DFT results

Q: What does r²SCAN give for rhombohedral Ga2Ti4N3 in R-3m, No. 166?
A: The shear modulus is 109 GPa and the Young's modulus is 274 GPa.

Task: estimate the r²SCAN+rVV10 result for the (201) facet of monoclinic GdCd7Zn8AsTe7Se8 in Cm, No. 8.
Answer: surface energy 0.55 J/m2

Task: estimate the r²SCAN result for the (1-10) surface of Zr15WO9N16 in P1.
Answer: surface energy 1.35 J/m2

Task: estimate the r²SCAN result for monoclinic Ni2IrPt5Si8H in Cm, No. 8 (without spin polarization).
Answer: volume 13.6 Å³/atom

Q: What does r²SCAN give for monoclinic BaAgScSeS2 in P2_1/m, No. 11?
A: The shear modulus is 28 GPa and the Young's modulus is 73 GPa.

Q: What does r²SCAN give for tetragonal Ag6SiO4(SO4) in I4_1/amd, No. 141?
A: The bulk modulus is 86 GPa.

Q: What does HSE06 give for Sr2NF in R-3m?
A: The calculated least direct gap is 2.70 eV and the calculated band gap with spin-orbit coupling is 2.58 eV.

Q: What does r²SCAN give for monoclinic Pt5Ge2 in C2/c, No. 15?
A: The density is 16.40 g/cm³, the energy above competing phases is 3 meV/atom, the cohesive energy is 5.53 eV/atom and the states at Fermi level is 0.47 per eV per atom.

Q: What does r²SCAN give for BaAl2HfO6 in P-1?
A: The shear modulus is 48 GPa and the Young's modulus is 124 GPa.

Task: estimate the r²SCAN+rVV10 result for Mg8MoCd7Sn15BAs32 in P1 (anion: As).
Answer: energy of hydrolysis to AsH3 -1.63 eV per H₂O

Task: estimate the r²SCAN result for the (10-10) facet of hexagonal MgO in P6_3/mmc, No. 194.
Answer: ionization potential 4.63 eV
In the lab, MgO (Fm-3m) shows an ionisation energy of 9.1 eV (UPS).

Q: What does HSE06 give for Ba7Cu8PtSi16O48 in P1?
A: The density is 4.30 g/cm³ and the energy above competing phases is 27 meV/atom.

Task: estimate the r²SCAN result for tetragonal AgZn2BSe4 in I-42m, No. 121.
Answer: bulk modulus 71 GPa

Task: estimate the HSE06 result for Mg2TiGeO6 in R3.
Answer: volume 9.9 Å³/atom

Q: What does RPA, on RPBE's structures give for the (100) facet of triclinic Pt4Bi3Sb5 in P1, No. 1?
A: The adsorption energy of CO in the RPA is -0.52 eV.

Task: estimate the r²SCAN+rVV10 result for β-GaTe.
Answer: density 5.38 g/cm³, energy above competing phases -83 meV/atom and cohesive energy 3.18 eV/atom
In experiments on GaTe (monoclinic, C2/m), the density is 5.44 g/cm³.